DFT results

compound; system; method; remark; result
bilayer of α-In2Se3-type Ga2Te3 (fourfold side down) on α-In2Se3-type Ga2Te3 (fourfold side up) in AcBbA BaAcB stacking; sites lettered from the bottom, anions in capitals; r2SCAN+rVV10; "not checked against measurements; a layer's own planes slip at some shifts, so it may keep its form only by symmetry"; "VBM vs. upper vacuum level (at 0.30 of Γ→M) -5.375 eV; layer 1 character of the valence-band maximum (bottom layer = 1) 50 %; layer 2 character of the valence-band maximum (bottom layer = 1) 50 %; CB minimum w.r.t. the vacuum above the top surface (k at 0.96 of Γ→M) -5.012 eV; CBM weight on layer 1 from the bottom 50 %; CBM weight on layer 2 from the bottom 50 %"
a bilayer of MoSSe (Se-Mo-S from the bottom) on MoSSe (S-Mo-Se from the bottom) in AbA BcB stacking; at -4% biaxial strain, sites lettered from the bottom, anions in capitals; LDA; not checked against measurements; "valence band maximum with respect to the top-surface vacuum level -6.117 eV; CBM vs. vacuum (top surface) -4.884 eV"
AbC BcA-stacked HfSSe/HfSe₂ heterobilayer with HfSSe on top, ordered Se-Hf-S from the bottom; sites lettered from the bottom, anions in capitals, strained to a common lattice; r2SCAN+rVV10; not checked against measurements; "Ev(Γ) vs. top-surface vacuum level -5.742 eV; layer 1 character of the valence-band maximum (bottom layer = 1) 99 %; layer 2 character of the valence-band maximum (bottom layer = 1) 1 %; E_CBM(M) − E_vac (top side) -5.004 eV; CBM weight on layer 1 from the bottom 50 %; CBM weight on layer 2 from the bottom 50 %"
bilayer of ZrSSe (Se-Zr-S from the bottom) on PtSe₂ in AbC BaC stacking; sites lettered from the bottom, anions in capitals, strained to a common lattice; HSE06 on r2SCAN+rVV10 geometries; not checked against measurements; "valence-band maximum (VBM) energy referenced to the upper vacuum level, at a fraction 0.21 of the path from Γ to K -6.068 eV; layer 1 character of the valence-band maximum (bottom layer = 1) 80 %; layer 2 character of the valence-band maximum (bottom layer = 1) 20 %; E_CBM(M) − E_vac (top side) -5.012 eV; CBM weight on layer 1 from the bottom 1 %; CBM weight on layer 2 from the bottom 99 %"
single sheet of InS in the GaSe structure type on a polar single sheet of Ga₂Se₃ in the α-In₂Se₃ structure type; 1×1 on 1×1 cells, the polar layer strained to fit, the polar layer's dipole towards GaSe-type InS, which lies on its fourfold side; rev-vdW-DF2 with spin-orbit coupling; not checked against measurements; "VBM vs. upper vacuum level (at 0.33 of Γ→M) -5.317 eV; layer 1 character of the valence-band maximum (bottom layer = 1) 100 %; layer 2 character of the valence-band maximum (bottom layer = 1) 0.00 %; Γ-point CB edge position vs. top vacuum level -4.918 eV; CBM weight on layer 1 from the bottom 32 %; CBM weight on layer 2 from the bottom 68 %"
bilayer of BiTeBr (Br-Bi-Te from the bottom) on BiTeBr (Te-Bi-Br from the bottom) in AbC BcA stacking; sites lettered from the bottom, anions in capitals; rev-vdW-DF2; not checked against measurements; "valence band maximum with respect to the top-surface vacuum level -5.833 eV; CBM vs. vacuum (top surface) -4.318 eV"
HfSSe/HfS₂ van der Waals bilayer in AbC AbC stacking, upper HfSSe layer with S facing HfS₂, Se facing vacuum and Hf in between; sites lettered from the bottom, anions in capitals, strained to a common lattice; optB86b-vdW; not checked against measurements; "valence band maximum with respect to the top-surface vacuum level -5.790 eV; CBM vs. vacuum (top surface) -5.283 eV"
AbbA CbbC Ga₂SeTe homobilayer of GaSe-type layers, sequence Se-Ga-Ga-Te / Te-Ga-Ga-Se from the bottom up; sites lettered from the bottom, anions in capitals; rev-vdW-DF2 with spin-orbit coupling; not checked against measurements; "Ev(Γ) vs. top-surface vacuum level -5.334 eV; layer 1 character of the valence-band maximum (bottom layer = 1) 50 %; layer 2 character of the valence-band maximum (bottom layer = 1) 50 %; Γ-point CB edge position vs. top vacuum level -4.616 eV; CBM weight on layer 1 from the bottom 50 %; CBM weight on layer 2 from the bottom 50 %"
bilayer of GaSe-type In2SSe (S-In-In-Se from the bottom) on InSe in AbbA BaaB stacking; sites lettered from the bottom, anions in capitals, strained to a common lattice; optB86b-vdW; not checked against measurements; "valence band maximum with respect to the top-surface vacuum level -5.826 eV; CBM vs. vacuum (top surface) -4.729 eV"
parallel-stacked bilayer MgBr₂ (AbC AbC); sites lettered from the bottom, anions in capitals; rev-vdW-DF2 with spin-orbit coupling; not checked against measurements; "Ev(Γ) vs. top-surface vacuum level -7.308 eV; layer 1 character of the valence-band maximum (bottom layer = 1) 50 %; layer 2 character of the valence-band maximum (bottom layer = 1) 50 %; Γ-point CB edge position vs. top vacuum level -2.945 eV; CBM weight on layer 1 from the bottom 50 %; CBM weight on layer 2 from the bottom 50 %"
bilayer of SnSSe (S-Sn-Se from the bottom) on SnSSe (Se-Sn-S from the bottom) in AcB AcB stacking; sites lettered from the bottom, anions in capitals; rev-vdW-DF2 with spin-orbit coupling; not checked against measurements; "Ev(Γ) vs. top-surface vacuum level -6.031 eV; layer 1 character of the valence-band maximum (bottom layer = 1) 50 %; layer 2 character of the valence-band maximum (bottom layer = 1) 50 %; E_CBM(M) − E_vac (top side) -5.374 eV; CBM weight on layer 1 from the bottom 50 %; CBM weight on layer 2 from the bottom 50 %"
an SnS-type monolayer of PbGeSSe (Ge and Se above, Pb and S below); relaxed from a polar start; PBEsol; not checked against measurements; "valence band maximum with respect to the top-surface vacuum level -4.834 eV; CBM vs. vacuum (top surface) -3.806 eV"